Within LAK on r²SCAN geometries, rutile GeO2 (P42/mnm) with Hf on 6.25% of the Ge sites (2.2×10²¹ cm⁻³) (periodic array of neutral dopants, at the undoped r2SCAN lattice, no spin-orbit coupling) (remark: not checked against measurements) is found to have a mean energy of the lowest Hf d resonance in the conduction band relative to the VBM of 5.18 eV, a bottom edge of the lowest conduction-band Hf d level, measured from the VBM of 4.96 eV, an E_top of the lowest Hf d level in the CB above Ev of 5.33 eV, an occupation of the lowest Hf d level in the conduction band of 0.0 % and a hafnium share of the lowest Hf d band in the conduction band of 54 %.